Simulation summary

formula	theory	remark	result
a-Al₀.₅₄Si₀.₄₆O₁.₇₃	r2SCAN+rVV10	a learned potential made the glass; this method failed its lab check; its conductivities tend to be low	Allen-Feldman thermal conductivity at 300 K 1.06 W/(m K); thermal diffusivity at 300 K 0.518 mm²/s
a-Hf₀.₄Ta₀.₂₃Te₀.₃₇O₂.₁₂	r2SCAN+rVV10	a learned potential made the glass; this method failed its lab check; its conductivities tend to be low	Allen-Feldman thermal conductivity (100 K) 0.320 W/(m K); Allen-Feldman thermal conductivity (150 K) 0.427 W/(m K); Allen-Feldman thermal conductivity (200 K) 0.507 W/(m K); Allen-Feldman thermal conductivity (250 K) 0.566 W/(m K); Allen-Feldman thermal conductivity (400 K) 0.666 W/(m K); Allen-Feldman thermal conductivity (500 K) 0.699 W/(m K)
a-SiCNH (atomic ratio Si:C:N:H = 21:23:29:27, mass density 2.923 g cm⁻³)	r2SCAN+rVV10	a learned potential made the glass	Young's modulus 259.184 GPa; mean coordination 3.549; mean bond length 1.667 Å; formation energy -0.392 eV/atom; pressure 17.921 GPa
a-Hf₀.₃₆Nb₀.₂₉Y₀.₂₉Si₀.₀₆O₂	r2SCAN+rVV10	a learned potential made the glass; this method failed its lab check; its conductivities tend to be low	Allen-Feldman thermal conductivity (100 K) 0.405 W/(m K); Allen-Feldman thermal conductivity (150 K) 0.563 W/(m K); Allen-Feldman thermal conductivity (200 K) 0.677 W/(m K); Allen-Feldman thermal conductivity (250 K) 0.760 W/(m K); Allen-Feldman thermal conductivity (400 K) 0.892 W/(m K); Allen-Feldman thermal conductivity (500 K) 0.933 W/(m K)
amorphous Ge49In13Te38	r2SCAN+rVV10	a learned potential made the glass	density 5.672 g/cm³; Young's modulus 40.501 GPa; mean coordination 3.413; mean bond length 2.690 Å; formation energy 0.000 eV/atom
a-Zn₀.₆₆Si₀.₂₂Ga₀.₁₂O₁.₂₈	r²SCAN	a learned potential made the glass	static dielectric constant 9.555
a-Se₀.₅₃Sb₀.₄₇	r2SCAN+rVV10	a learned potential made the glass	harmonic heat capacity (100 K) 0.196 J/(g K); harmonic heat capacity (150 K) 0.223 J/(g K); harmonic heat capacity (200 K) 0.235 J/(g K); harmonic heat capacity (250 K) 0.240 J/(g K); harmonic heat capacity (300 K) 0.244 J/(g K); harmonic heat capacity (400 K) 0.247 J/(g K)
amorphous Ta51Al31Zr18 oxide	r2SCAN+rVV10	a learned potential made the glass	Cahill-Pohl minimum thermal conductivity at 300 K 0.90 W/(m K); Cahill-Pohl minimum thermal conductivity at high temperature 0.99 W/(m K); longitudinal speed of sound 4.64 km/s; transverse speed of sound 2.57 km/s